Calculated properties

## LuTaO4 in P21
DFT (PBEsol) results
density: 10.49 g/cm³
experiment: LuTaO4 (phase not stated): density 9.75 g/cm³

## CsFe2As2 in I4/mmm
DFT (r2SCAN) results
density: 5.39 g/cm³
energy above competing phases: -80 meV/atom
cohesive energy: 3.56 eV/atom

## Zr2Sn3O10 in C2/m
DFT (r2SCAN) results
density: 6.26 g/cm³
energy above competing phases: 80 meV/atom
cohesive energy: 5.84 eV/atom

## GaSi2As in I-42d
r2SCAN+rVV10 results
density: 3.91 g/cm³
cohesive energy: 3.93 eV/atom

## SiNH in Pca2_1
DFT (r2SCAN) results
density: 2.02 g/cm³
cohesive energy: 4.67 eV/atom

## Sr2SnTe3 in Imm2
r2SCAN+rVV10 results
density: 5.24 g/cm³
energy above competing phases: 26 meV/atom
cohesive energy: 3.91 eV/atom

## LiMn2Ir4Ga in R-3m
DFT (r2SCAN) results
density: 14.92 g/cm³
energy above competing phases: 51 meV/atom
cohesive energy: 5.32 eV/atom
states at Fermi level: 0.49 per eV per atom

## Mn(BF4)F2 in P2_1
r2SCAN+U+rVV10 results
density: 3.26 g/cm³
energy above competing phases: 24 meV/atom

## LiH in R3m
DFT (PBE) results
density: 0.68 g/cm³
energy above competing phases: 33 meV/atom
cohesive energy: 2.32 eV/atom
experiment: LiH (Fm-3m): density 0.78 g/cm³ (relative density), cohesive energy 112.1 kcal/mol

## BaS2O7 in P-1
DFT (PBE) results
density: 2.41 g/cm³
energy above competing phases: -5 meV/atom
cohesive energy: 4.78 eV/atom

## KCu2GeTe4 in I-42m
DFT (r2SCAN) results
density: 5.23 g/cm³
cohesive energy: 2.94 eV/atom
states at Fermi level: 0.589 per eV per atom

## inverse spinel MgGa2O4 in Imma, ISPIN = 1
r2SCAN+U results
density: 5.35 g/cm³
experiment: MgGa2O4 (spinel, Fd-3m): density 5.298 g/cm³ (X-ray density)

## Ca2BiVO6 in Cmc21
DFT (r2SCAN) results
density: 4.93 g/cm³
energy above competing phases: -40 meV/atom
cohesive energy: 5.52 eV/atom

## KAl2F7 in P4/mmm
DFT (r2SCAN) results
density: 2.91 g/cm³
energy above competing phases: 58 meV/atom
cohesive energy: 5.10 eV/atom

## α-NaFeO2-type KBiS2
DFT (PBE) results
density: 4.65 g/cm³
energy above competing phases: -68 meV/atom
cohesive energy: 3.19 eV/atom

## Mg3Ni2Al in Fd-3m
DFT (r2SCAN) results
density: 3.87 g/cm³
energy above competing phases: -32 meV/atom
cohesive energy: 3.32 eV/atom
states at Fermi level: 0.43 per eV per atom

## MgVF4 in Cmmm
r2SCAN+U results
density: 3.58 g/cm³
energy above competing phases: 5 meV/atom

## SrGa2Se4 in Cccm
r2SCAN+rVV10 results
density: 4.85 g/cm³
energy above competing phases: 5 meV/atom
cohesive energy: 3.92 eV/atom

## Mg5Ag in P-62m, no spin
DFT (r2SCAN) results
density: 3.08 g/cm³
cohesive energy: 1.97 eV/atom
states at Fermi level: 0.26 per eV per atom

## CsRbKAs7 in P1
DFT (r2SCAN) results
density: 3.46 g/cm³
cohesive energy: 2.66 eV/atom

## ZrIn in R-3m, no spin
DFT (r2SCAN) results
density: 7.72 g/cm³
cohesive energy: 4.38 eV/atom
states at Fermi level: 0.434 per eV per atom

## Fe6Rh2N in I4/mmm
DFT (r2SCAN) results
density: 8.43 g/cm³
energy above competing phases: 128 meV/atom
cohesive energy: 4.89 eV/atom
states at Fermi level: 0.49 per eV per atom

## HgWO4 in I41/amd
DFT (r2SCAN) results
density: 8.24 g/cm³
energy above competing phases: 131 meV/atom
cohesive energy: 4.86 eV/atom
experiment: HgWO4 (monoclinic, C2/c): density 9.212 g/cm³

## Cs2HgNiBr6 in Fm-3m
r2SCAN+rVV10 results
density: 5.45 g/cm³
energy above competing phases: 41 meV/atom
cohesive energy: 2.80 eV/atom